Computed values

Q: What does DFT-PBEsol give for substitutional Zr on the Ca site (Zr_Ca) in CaRuZn in No. 12 (1-in-12 replacement)?
A: The energy of substitution is -0.21 eV.

Q: What does DFT (r2SCAN) give for the (11-20) surface of SrGeF6 in R-3m (3.6 Å film)?
A: The IP is 9.56 eV.